First-principles data

Formula  Symmetry  System  Functional  Remark  Result
monoclinic ZrO2  P21/c  Nb on Zr's site next to a vacancy of O, charge 0, spin 1/2, on the O site with 4 Zr at a mean 2.21 Å, about C1 symmetry, nucleus: Zr with 7 O at 2.05 to 2.28 Å, 3.41 Å from the atom with the most spin  DD-PBE0 on HSE06 geometries  hardly checked against measurements for such a metal; the isotropic part is numerically unsure by about 3 MHz; the isotropic part lacks core polarization  ⁹¹Zr isotropic hyperfine coupling constant -8.16 MHz
rhombohedral Bi₂Te₃  -  Ir dopant on a Bi site, at the chemical-potential limit giving the lowest formation energy, Δμ(Ir) = -0.38 eV, Δμ(Bi) = -0.19 eV (elemental references)  r2SCAN+rVV10 with HSE06 band edges  not checked against measurements  defect formation energy at the valence band maximum (q = 0) 1.12 eV; defect formation energy at the valence band maximum (q = -2) 3.57 eV; defect formation enthalpy with the Fermi energy at midgap 1.12 eV
hydroxylated m-HfO2(001) at a bridging OH coverage of 7.6 nm⁻²  -  C atom (bonded to H, N and C; one of 2 alike) of intact adsorbed pyridine, coverage 0.95 × 10¹⁴ cm⁻²  PBEsol ΔSCF on r2SCAN+rVV10 geometries  not checked against measurements  shift in C 1s binding energy from C bonded to H, N and C in gaseous pyridine -0.33 eV
NbB2  #191  vacancy-mediated migration of gallium, replacing niobium, with a niobium-site vacancy as its partner  DFT (r2SCAN)  this method missed its lab check; the ideal crystal is unstable in this method  activation energy of diffusion at a fixed vacancy concentration 4.11 eV
monoclinic HfO2(001)/amorphous SiO2 stack  -  O atom (bonded to 3 Hf at 2.02 to 2.09 Å; 2.5 Å from the defect's centre; 3.3 Å into the monoclinic HfO2 from the interface) at an O vacancy (charge -2; 2.5 Å into the monoclinic HfO2 from the interface) in a stack  r2SCAN ΔSCF on HSE06 geometries  atoms' shifts narrowly missed their lab check; one small model of the interface  E_B(O 1s, with defect) − E_B(O 1s, same atom without defect) -0.65 eV
monoclinic Ga2O3  -  beryllium dopant on a gallium site next to a sulfur dopant on an oxygen site (BeGa–SO), charge 0, spin 1/2, on the Ga site with 4 O at a mean 1.84 Å and the O site with 3 Ga at a mean 1.91 Å, about Cs symmetry, nucleus: S with 1 Be at 2.17 Å and 2 Ga at 2.32 Å, part of the defect and with the most spin  PBEsol on HSE06 geometries  this charge is never the stable one  e²Qq/h of ³³S -28.7 MHz; spin-up minus spin-down electron count in the atom's Voronoi cell 0.604 electrons
single W atom adsorbed on Cu(111) with 1/4 of the top-layer Cu atoms replaced by W  -  -  RPBE  the same calculation in r2SCAN+rVV10 missed its lab check on metal adatoms; the adatom is metastable, as it's lower once it enters or rearranges the surface; the adatom is partly embedded, or the surface buckles under it; the added element's arrangement is assumed  E_ads (vs. isolated atom, negative = bound) -5.121 eV
the reaction CoCp2(g) + 10 O2(g) → Co(s) + 10 CO2(g) + 5 H2(g)  -  -  r2SCAN+rVV10//rev-vdW-DF2  this method missed its lab check, putting depositions too far uphill  reaction energy (electronic) -40.23 eV; free energy change of the reaction at 200 °C, 1 bar of each gas -42.67 eV; free energy change of the reaction at 300 °C, 1 bar of each gas -43.06 eV; free energy change of the reaction at 400 °C, 1 bar of each gas -43.48 eV
Pb2ZrTiO6  #160  manganese dopant on a titanium site (MnTi), optimal growth conditions for doping, Mn at -2.02 eV and Ti at -5.74 eV on a chemical-potential scale where the pure elements are 0  r2SCAN with HSE06 band edges  not checked against measurements  defect formation energy at the valence band maximum (q = +1) 0.56 eV; defect formation energy at the valence band maximum (q = 0) 0.43 eV; defect formation energy at the valence band maximum (q = -1) 2.64 eV; defect formation energy at the valence band maximum (q = -2) 5.13 eV; defect formation enthalpy with the Fermi energy at midgap 0.43 eV
6-cation-layer free-standing (001) slab of α-PbO2-structured SnO2 (Pbcn)  -  3 HF adsorbed per side per 54 Å², (2×1) surface unit cell, indices of the 4.7 × 5.7 × 5.2 Å bulk cell  r2SCAN on r2SCAN+rVV10 geometries  not checked against measurements  E_surf (mean of both faces, relative to the crystal and free HF at 0 K) -0.1 J m⁻²; energy relative to bulk rutile (P42/mnm) and isolated HF at 0 K 11.8 meV per cation; bulk energy of the corresponding polymorph with respect to rutile (P42/mnm) 50.4 meV per cation; reaction energy per HF taken up by the bare film (negative if exothermic) -2.025 eV
substitutional F on the O site in amorphous In-Zn-O (In:Zn = 1:1)  -  original local environment of the O site: 2 Zn at 1.95 and 2.08 Å, 2 In at 2.07 and 2.14 Å  HISS  a learned potential made the glass; not checked against measurements; one site in one model  Fermi level, counted upwards from the conduction band minimum, at which the ion takes two electrons and parts into a neutral O vacancy and a distant ion (charge +1) 0.32 eV
the gas-phase insertion Al(CH3CH(CH3)O)(CH3)2 + GeH2 → Al(CH3CH(CH3)O)(GeH2CH3)(CH3)  -  -  ωB97X-D3(BJ)  -  aluminum–carbon distance across the broken bond in the product 3.72 Å; product Mayer bond order for the broken aluminum–carbon bond 0.00; r_Al–Ge (new bond, product geometry) 2.46 Å; Mayer bond order between the newly bonded Al and Ge atoms in the product 0.93; r_Ge–C (new bond, product geometry) 1.97 Å; Mayer bond order between the newly bonded Ge and C atoms in the product 1.07